crystal	system	functional	Z*(Zr), mean [e]	Z*(O), mean [e]
monoclinic ZrO₂, space group P21/c	film constrained in plane to the (001) net of the polar phase, biaxially strained by -3%, in its own energetically favored orientation	r2SCAN+rVV10	5.32	-2.66